formula; space group; system; method; remark; result
gaseous [SrEt2]2; -; -; PBE0-D3(BJ); -; "electric dipole moment 8.88 D; E_HOMO -4.00 eV; calculated HOMO–LUMO gap 2.66 eV; E_ZPE 649.9 kJ/mol; S° at T = 298 K 637 J/(mol K); strongest IR band position (harmonic) 3014 cm⁻¹"
diamond cubic Si; -; interstitial manganese, charge +2, spin 5/2, about Td symmetry, nucleus: Si with 4 Si at 2.35 to 2.36 Å, 5.96 Å from the atom with the most spin, mean of 12 alike; r2SCAN on HSE06 geometries; the isotropic part lacks core polarization; "isotropic hyperfine interaction with the ²⁹Si nucleus -0.60 MHz; b(²⁹Si) (A∥ = a + 2b) -0.24 MHz"
InF3(s); R-3c; etch reaction InF3(s) + 3 CH3OH(g) → In(OCH3)3(g) + 3 HF(g); ωB97M-V//r2SCAN+rVV10; only r2SCAN+rVV10 has a lab check's verdict; net reaction energy per atom removed 4.59 eV
α-Al2O3; R-3c; magnesium–carbon complex (Mg_Al–C_Al), charge 0, atom: Mg with 6 O at 1.93 to 2.09 Å, part of the defect; r2SCAN ΔSCF; "such values missed their lab check, which had only other elements; the frozen core may make Mg's shifts 10 to 20% too large"; "ΔEB(Mg 2p) relative to Mg_Al (q = -1) 0.84 eV; Mg 2p initial-state CLS vs. Mg_Al (q = -1) 0.83 eV; final-state contribution to the Mg 2p core-level shift relative to Mg on the Al site in charge state -1 0.01 eV"
short-circuited MoSi2(110)/wurtzite AlN(0001)/MoSi2(110) capacitor; -; 8 cation planes thick, tetragonal MoSi2 strained to fit the film, abrupt single-domain model; PBEsol on r2SCAN+rVV10 geometries; "the same calculation in r2SCAN+rVV10 missed its lab check; an electrode reconstructed; includes any change in the interface's bonding"; Φn(P away from electrode) − Φn(P toward electrode) 0.05 eV
gaseous Sc(SH); -; name: (sulfanyl)scandium; ωB97M-V//ωB97X-D3(BJ); "a ground state's spin is unsure; spin-contaminated"; "energy change of the cation on relaxation from the neutral geometry 0.00 eV; energy change on structural relaxation of the anion after vertical electron attachment -0.11 eV"
hydroxyl-covered (111) facet of bixbyite-structured Y2O3 carrying 3.1 bridged OH groups per square nanometer, after taking up 2.1 HF per square nanometer; -; reaction HF(g) → HF(surface, split or whole), in-plane supercell area: 1.94 nm2; RPBE//r2SCAN+rVV10; not checked against measurements; "average reaction energy from zero to this coverage -1.61 eV; avg. reaction energy, initial coverage 1.0 nm⁻², final coverage as stated -1.52 eV"
wurtzite GaN; P63mc; F migration by the vacancy mechanism, path: the lowest for long-range travel within one plane, on N's site, paired with a vacancy of N, charge +3; r2SCAN; "the pair may not be bound; not checked against measurements"; activation energy for migration 3.35 eV
Cu2O(100) with 5.6 bridging OH per nm² (a model of copper's native oxide); -; "reaction AcOH → OAc* + H* (by O-H scission; AcOH = acetic acid), 1.43 nm² cell"; optB88-vdW//r2SCAN+rVV10; not checked against measurements; final-state energy with products adsorbed, relative to reactants at infinite separation -0.43 eV
gas-phase ion-pair formation e⁻ + SeH(tBu) → Se(tBu)⁺ + H⁻ + e⁻; -; -; ωB97M-V//ωB97X-D3(BJ); not checked against measurements; thermodynamic threshold energy at 0 K 10.83 eV
BN adsorbed on Ir(211); -; -; rev-vdW-DF2; -; "net Bader charge of the adsorbate -0.33 e; ΔΦ upon adsorption (1 adsorbate per 1.09 nm²) 0.06 eV; highest harmonic wavenumber of the adsorbate 1031 cm⁻¹"
underdense amorphous InGaZnO4 of density 5.53 g/cm³; -; "Ga atom (bonded to 4 O; 3.78 Å from the defect) at interstitial H (charge +1; as a hydroxyl; nearest metals In at 2.6 Å, In at 2.6 Å, Zn at 2.8 Å, Ga at 3.0 Å and Ga at 3.0 Å)"; r2SCAN; "not checked against measurements; a learned potential made the glass; without the cell's charged background, about 0.2 eV higher per unit of positive charge; with the core hole its sign may differ"; "initial-state ΔBE(Ga 1s) vs. the Ga mean in the defect-free film 0.30 eV; Ga 1s binding energy shift in the initial-state approximation, relative to the same atom without the defect 0.08 eV"